First-principles data

Calculations on Ru substituting for Al in aluminium nitride (AlN) (substituted fraction x = 1/36) with r2SCAN+rVV10 yield a net spin magnetic moment per cell of 1 μB and a largest single-site spin moment (m_max) of 0.556 μB.
With DFT (LDA), we obtain for neutral H in an interstitial position in BiF6HgNa (P3) (27-atom host supercell) a net spin magnetic moment per cell of 1 μB and a largest single-site spin moment (m_max) of 0.654 μB.
Calculations on a neutral Mn vacancy in BaCF2MnO3 (P63/m) (48-atom host supercell) with DFT (PBEsol) yield a net spin magnetic moment per cell of 23 μB and a largest single-site spin moment (m_max) of 3.972 μB.
Calculations on Na substituting for Si in dimagnesium silicate (Mg2SiO4) (Cmc21) (substituted fraction x = 1/6) with DFT (r2SCAN) (remark: doubtful) yield a net spin magnetic moment per cell of 3 μB.
With r2SCAN+D3(BJ), we obtain for neutral antisite Sb on the Te sublattice (site 5 of 5) in Bi2SSb2Te5 (Cm) (30-atom host supercell) (remark: doubtful: the moment doesn't fit the electron count, so bands are partly filled on this k-mesh) a net spin magnetic moment per cell of 0.556 μB and a largest single-site spin moment (m_max) of 0.050 μB.
Calculations on Cl substituting for N in tetracobalt nitride (Co4N) (Pm-3m) (substituted fraction x = 1/8) with hybrid DFT (HSE06) (remark: doubtful) yield a net spin magnetic moment per cell of 58.76 μB.
With DFT (r2SCAN), we obtain for a neutral Sb vacancy in Ga4P3Sb (I-42m) (32-atom host supercell) (remark: doubtful) a net spin magnetic moment per cell of 0.926 μB.
With r2SCAN+D3(BJ), we obtain for P substituting for O (4-fold site) in orthorhombic perovskite lanthanum scandium oxide (substituted fraction x = 1/24) a net spin magnetic moment per cell of 1 μB and a largest single-site spin moment (m_max) of 0.446 μB.